Computed values

12.5 cat.% La-doped tetragonal (P42/nmc) ZrO2 with charge-compensating vacancies on 3.12% of the oxygen sites and the dopants filling consecutive cation planes perpendicular to the c axis of the polar phase, stress-free, Zr28La4O62 cell by DFT (PBEsol) (remark: the same calculation in r2SCAN+rVV10 missed its lab check; the tetragonal cell is distorted, and is tetragonal only on average) → E − E_mono -35.5 meV per formula unit
P42/nmc tetragonal ZrO2, Li on 6.25% of cation sites, compensating O vacancies on 4.69% of O sites, stress-free, one quasi-random Zr30Li2O61 cell by HSE06 on r2SCAN+rVV10 geometries (remark: the same calculation in r2SCAN+rVV10 missed its lab check) → E − E_mono 23.7 meV per formula unit
(Ga, Nb)-codoped t-ZrO2 (P42/nmc) with dopants on 12.5% and 12.5% of cation sites, respectively, stress-free, one quasi-random Zr24Ga4Nb4O64 cell by DFT (PBEsol) (remark: the same calculation in r2SCAN+rVV10 missed its lab check; the tetragonal cell is distorted, and is tetragonal only on average) → E − E_mono 31.5 meV per formula unit
Ge:HfO2 in the non-polar Pbcn phase, 25% Ge on cation sites, stress-free, one quasi-random Hf24Ge8O64 cell by r2SCAN+rVV10 (remark: not checked against measurements; the monoclinic phase is strongly distorted) → E − E_mono 9.9 meV per formula unit
antipolar orthorhombic Pbca ZrO2 with a silicon cation fraction of 18.8%, stress-free, one quasi-random Zr26Si6O64 cell by r2SCAN+rVV10 (remark: not checked against measurements; the monoclinic phase is strongly distorted; a more distorted form of the stress-free monoclinic phase is lower) → E − E_mono 137.8 meV per formula unit
antipolar orthorhombic (Pbca) ZrO2 with Ti on 37.5% of the cation sites, stress-free, one quasi-random Zr20Ti12O64 cell by HSE06 on r2SCAN+rVV10 geometries (remark: not checked against measurements) → E − E_mono 107.1 meV per formula unit
t-phase ZrO2 (space group P42/nmc) with 12.5 cation% Si, stress-free, one quasi-random Zr28Si4O64 cell by DFT (PBEsol) (remark: the same calculation in r2SCAN+rVV10 missed its lab check; the monoclinic phase is strongly distorted; a more distorted form of the stress-free monoclinic phase is lower; the tetragonal cell is distorted, and is tetragonal only on average) → E − E_mono -49.2 meV per formula unit
Sn:HfO2 in the non-polar Pbcn phase, 37.5% Sn on cation sites, stress-free, one quasi-random Hf20Sn12O64 cell by HSE06 on r2SCAN+rVV10 geometries (remark: not checked against measurements; the monoclinic phase is strongly distorted) → E − E_mono -44.6 meV per formula unit